rubidium rhodium oxide (Rb4RhO4) (#12) by SCAN0 → highest spin magnetic moment among all atomic sites 1.753 Bohr magnetons
FrRb2Ag3Bi2 intermetallic (#166) by MS2 → electron effective mass 0.27 m_0
Ga4CdP4Se (#160), +3.6% [1-100]/[11-20] shear strain by GGA-PBEsol (remark: without LO-TO splitting) → highest optical phonon frequency at Γ 368 cm^-1
NbMo7 intermetallic (#123) by HSE06 hybrid DFT → near-Fermi-level density of states (DOS, window half-width ≈ 0.2 eV) 0.459 states/eV per atom
strontium silver arsenide (Sr2AgAs) (#166) by LAK → enthalpy of formation -0.80 eV atom⁻¹
Sc2LiO3H (#71) by r2SCAN meta-GGA (remark: without LO-TO splitting) → highest optical phonon frequency at Γ 1924 cm^-1
calcium platinum oxide (Ca3PtO4) (#139) by r2SCAN meta-GGA (remark: doubtful: two programs disagree under PBEsol) → enthalpy of formation -2.45 eV atom⁻¹
Y3PdCu2 intermetallic (#123) by mBEEF → near-Fermi-level density of states (DOS, window half-width ≈ 0.2 eV) 0.727 states/eV per atom
YLaCN2O2 (#156) by SevenNet-l3i5 (machine-learned potential) (remark: without LO-TO splitting) → highest optical phonon frequency at Γ 2170 cm^-1
hexagonal ZnTe (#186), +3% uniaxial deformation along [0001] by r2SCAN+D3(BJ) → strain energy 6.747 meV per atom, tension-positive uniaxial stress 2.776 GPa
TiSb2Rh9 (P-3m1) by PET-OMAD-S (machine-learned potential) → arithmetic mean of the Voigt and Reuss shear moduli 107.4 GPa, VRH-averaged elastic modulus E 275.1 GPa, single-crystal elastic constant C11 375.9 GPa, single-crystal elastic constant C12 139.0 GPa, single-crystal elastic constant C13 115.4 GPa, single-crystal elastic constant C33 388.1 GPa
AlGa3As2Sb2 (#160) by r2SCAN meta-GGA → incompressibility 60 GPa
PbSnMg2S2Se2 (#8) by HISS → direction-averaged hole mass mh (harmonic mean) 0.542 m_0, highest Gamma-point phonon wavenumber of the calculated cell 327.4 cm^-1, energy of mixing ΔE_mix (reference states: MgPbSSe and MgSnSSe, both in space group C2/m) 0.577 meV per atom
lutetium hafnium oxide (Lu2HfO5) (#63) by r2SCAN+rVV10 (remark: doubtful: it includes the strain energy of another functional's geometry) → enthalpy of formation -3.87 eV atom⁻¹
Na2Li2SnO4 (C2/m) by revTPSS → electron effective mass 0.38 m_0
PtCo3Al4 intermetallic (#123) by PET-OMat-S (machine-learned potential) → enthalpy of formation -0.68 eV atom⁻¹
Sc3MgO (Pm-3m) by DFT-LDA → lowest Γ-point phonon frequency excluding acoustic modes (imaginary reported as negative) 197.7 cm^-1
ZrTiW intermetallic (#74) by r2SCAN meta-GGA → enthalpy of formation 0.01 eV atom⁻¹
Ir6Cu3MgZn2 intermetallic (#35) by HSE06 hybrid DFT → enthalpy of formation -0.07 eV atom⁻¹
Cd2HgSTe2 (Cm) by r2SCAN meta-GGA → direction-averaged hole mass mh (harmonic mean) 0.141 m_0
gallium silicide (Ga2Si) (#12), keeping the Ga2Al lattice by GGA-PBEsol (remark: doubtful) → average nearest-neighbor distance 2.706 Å
Mg2VN3 (C2/c) by HISS+SOC → computed bandgap 1.84 eV
Mg3TaPd4 intermetallic (#123) by PET-OMat-S (machine-learned potential) → enthalpy of formation -0.59 eV atom⁻¹
rubidium potassium lanthanum chloride (RbK2LaCl6) (#146), +1.5% uniaxial deformation along [0001] by PET-MAD-S 1.6 (machine-learned potential) → cell volume per atom 36.3 Å³ per atom